{"formula": "monoclinic C4H8AgNO3S2", "sg": "No. 14", "xc": "r2SCAN+rVV10", "nearest-neighbour C–H distance [Å]": 1.09, "nearest-neighbour O–N distance [Å]": 1.25, "nearest-neighbour C–S distance [Å]": 1.80, "nearest-neighbour Ag–S distance [Å]": 2.43}
{"formula": "triclinic Na3Ni3AsO8", "sg": "No. 2", "xc": "r2SCAN+U", "nearest-neighbour As–O distance [Å]": 1.82, "nearest-neighbour Ni–O distance [Å]": 1.91, "nearest-neighbour Na–O distance [Å]": 2.27}